Calculated properties

Q: What does rev-vdW-DF2 give for ClF·HF (No. 4)?
A: The V/N is 14.6 A^3/atom.

Q: What does r2SCAN+rVV10 give for InAl2As3 (No. 9)?
A: The V/N is 24.3 A^3/atom.

Q: What does r2SCAN+U give for Cu2Si2O7 (No. 146)?
A: The V/N is 14.2 A^3/atom.

Task: estimate the r2SCAN meta-GGA result for Fe3Co2Si3 (No. 122).
Answer: V/N 10.5 A^3/atom